Computed values

[r²SCAN] Cs4 N8 Nb3 Ta1 in P4̄: mean electron mass = 0.43 m_e
[HSE06+D3] HfSn2SSe5 in P3m1, -1.5% uniaxial strain along [1-100]: mean electron mass = 0.40 m_e
[TPSS] Ag1 Al1 O8 Se2 in C2/m: mean electron mass = 0.47 m_e
[LDA] C₄H₈N₃O₄As in P1, under an applied pressure of 0.5 GPa (remark: doubtful): mean electron mass = 4.54 m_e